Computed values

r2SCAN+rVV10 with HSE06 band edges predicts that GeSb₂Te₄(0001) on a SrSiO₃(101̄) substrate has a VBM of GeSb₂Te₄ relative to SrSiO₃ of 3.50 eV and a CBM of GeSb₂Te₄ relative to SrSiO₃ of -2.73 eV.
r2SCAN+rVV10 predicts that a TaNi₃(100)/Sb(0001) stack, fit 2 has an interface separation energy of 1.82 J m⁻², a minimum distance across the interface d_min of 2.53 Å and a V_CPD of 0.794 eV.
r2SCAN with HSE06 band edges predicts that a Ga/CdTe(001) Schottky junction (remark: this method failed a lab check: a barrier's change between two contacts on one III–V crystal; this method failed a lab check: a barrier's change between two nitrides or other such compounds on Si or Ge) has a ΦBn of 0.248 eV and a ΦBp of 0.995 eV.
r2SCAN meta-GGA gives an amorphous B₀.₅Hf₀.₅O₁.₂₇N₀.₃₂/GaN gate stack (remark: a learned potential made the glass) a ρ (insulator) of 5.99 g/cm³ and a high-frequency dielectric constant of the insulator of 3.56.